Computed values

Neutral magnesium on the rhodium site (MgRh) (site 2 of 4) in monoclinic LaMg₃Rh₈ (Cm, monoclinic) (36-site supercell) was studied in r²SCAN+SOC, where its electronic density of states near the Fermi level (within about 0.4 eV) equals 0.779 states/eV per atom. Within MGGAC, a carbon atom occupying an oxygen lattice site (CO) in cubic NbOZr₃ (Pm3̄m, cubic) (sublattice concentration 1/8) is found to have an electronic density of states near the Fermi level (within about 0.4 eV) of 0.627 states/eV per atom. Within GAM, a sulfur atom occupying an oxygen lattice site (SO) in orthorhombic OPdSc₃ (Cmcm, orthorhombic) (sublattice concentration 1/6) is found to have an electronic density of states near the Fermi level (within about 0.4 eV) of 0.878 states/eV per atom. A zinc atom occupying an aluminum lattice site (ZnAl) (next to 4 Co and 4 Ti) in tetragonal Al₄Co₂TaTi (P4mm, tetragonal) (doped with 12.5% zinc) was studied in HISS, where its electronic density of states near the Fermi level (within about 0.4 eV) equals 0.387 states/eV per atom. Within DFT (LDA), In substituting for Sn (site 1 of 4) in NiAg11Sn4 (Pmm2) (1 in 8) is found to have an electronic density of states near the Fermi level (within about 0.4 eV) of 0.329 states/eV per atom. Within DFT-PBEsol, trigonal Cu₄Ge₂Ti₃ (P31m, trigonal) is found to have an electronic density of states near the Fermi level (within about 0.4 eV) of 0.531 states/eV per atom. Within BEEF-vdW, trigonal AlB₂La₃Pt₉ (P3̄m1, trigonal) is found to have an electronic density of states near the Fermi level (within about 0.4 eV) of 0.351 states/eV per atom. A manganese atom occupying a titanium lattice site (MnTi) (11-fold site) in trigonal GeSi₂Ti₆ (P31m, trigonal) (sublattice concentration 1/18) was studied in DFT-PBEsol, where its electronic density of states near the Fermi level (within about 0.4 eV) equals 0.729 states/eV per atom, its spin polarization near the Fermi level equals 8.49 %, its total spin magnetic moment of the cell equals 1.418 Bohr magnetons and its maximum spin magnetic moment on a single atom equals 2.196 Bohr magnetons. A palladium atom occupying a gold lattice site (PdAu) (next to 2 In, 4 Mg and 3 Y) in monoclinic Au₃InMg₂Y₃ (Cm, monoclinic) (sublattice concentration 1/9) was studied in DFT-r2SCAN, where its electronic density of states near the Fermi level (within about 0.4 eV) equals 0.649 states/eV per atom. Neutral scandium on the silver site (ScAg) in rhombohedral AgPdPt₂Sc₄ (R3̄m, rhombohedral) (32-site supercell) was studied in DFT-PBEsol, where its electronic density of states near the Fermi level (within about 0.4 eV) equals 0.881 states/eV per atom. Within vdW-DF-cx, tetragonal Ni₃PtTa₈ (P422, tetragonal) is found to have an electronic density of states near the Fermi level (within about 0.4 eV) of 0.875 states/eV per atom and a Ta₂Ni–Ta₂Pt mixing energy (I4/mcm endmembers as reference) of -5.002 meV atom⁻¹. hexagonal Rh₉Si₂Sn₃Y₃ (P6̄2m, hexagonal) was studied in optB88-vdW, where its electronic density of states near the Fermi level (within about 0.4 eV) equals 0.299 states/eV per atom.